* ST12 Ge: r2SCAN shifted to the HSE06 gap calculated excess of the optical onset over the energy gap 0.05 eV, photon energy at which the direct absorption coefficient reaches 10 μm⁻¹ 1.55 eV, direct optical absorption coefficient α at λ = 589 nm 43 per μm, limiting efficiency of a 0.5-micrometre-thick solar cell based on the direct absorption spectrum 29.0 %
* orthorhombic Ba3TeSe2 (Immm): r2SCAN+rVV10 shifted to the HSE06 gap calculated excess of the optical onset over the energy gap 0.29 eV, photon energy at which the direct absorption coefficient reaches 10 μm⁻¹ 3.11 eV, direct optical absorption coefficient α at λ = 589 nm 0.00 per μm, limiting efficiency of a 0.5-micrometre-thick solar cell based on the direct absorption spectrum 6.5 %
* monoclinic Ca2AsBr (C2/c): r2SCAN+rVV10 shifted to the HSE06 gap calculated excess of the optical onset over the energy gap 0.26 eV, photon energy at which the direct absorption coefficient reaches 10 μm⁻¹ 2.74 eV, direct optical absorption coefficient α at λ = 589 nm 0.00 per μm, limiting efficiency of a 0.5-micrometre-thick solar cell based on the direct absorption spectrum 13.4 %
* rhombohedral CsGdSe2 (R-3m): r2SCAN+rVV10 shifted to the HSE06 gap calculated excess of the optical onset over the energy gap 0.50 eV, photon energy at which the direct absorption coefficient reaches 10 μm⁻¹ 3.29 eV, direct optical absorption coefficient α at λ = 589 nm 0.00 per μm, limiting efficiency of a 0.5-micrometre-thick solar cell based on the direct absorption spectrum 4.2 %